compound & symmetry & system & theory & result \\
\hline
SnCuPd$_4$ & C2/m & 119Sn Mössbauer spectrum & DFT (r2SCAN) & isomer shift at Sn nuclei (CaSnO$_3$ or SnO$_2$ standard) 1.46 mm/s; quadrupole splitting ΔE$_Q$ of Sn -0.35 mm/s; principal EFG component V$_{zz}$ at the Sn site 4.18 ×10²¹ V/m²; η$_Q$(Sn) 0.33 \\
LiCeSn2Br8 & P2/m & - & r²SCAN+U & m$_e$* 50.00 m0 \\
PtPd$_4$Fe$_4$ & I4/mmm & - & DFT (r2SCAN) & real dielectric function ε$_1$(633 nm) -5.6; imaginary part of the relative permittivity at 633 nm 28 \\
GaCu$_3$La$_2$ & Imm2 & - & DFT (r2SCAN) & principal EFG component V$_{zz}$ at the Ga site 8.64 ×10²¹ V/m²; η$_Q$(Ga) 0.45; magnitude of e²qQ/h at the Ga site 35.7 MHz; Ga NQR frequency ν$_{NQR}$ (highest line) 18.5 MHz \\